r2SCAN gives Ni$_3$Ta(0001) in R$\bar{3}$m (film thickness 12.8 Å) an average nearest-neighbor distance of 2.510 angstrom, a slab thickness between the outermost nuclei of 10.61 angstrom and a minimum distance between any two atoms of 2.485 angstrom.

r2SCAN gives a neutral Al-on-Zn antisite defect ($\mathrm{Al_{Zn}}$) in Al$_3$Zn$_2$Y$_3$ in Cmcm (48-site supercell) an average outward breathing displacement of the defect's nearest neighbours of 0.019 angstrom and a displacement d$_{max}$ of the most displaced host atom of 0.052 angstrom.